First-principles data

LaZnSn intermetallic (Ima2), uniaxially strained by -0.8% along [010] by GGA-PBEsol → first-shell Zn bond distance (max.) 2.673 angstrom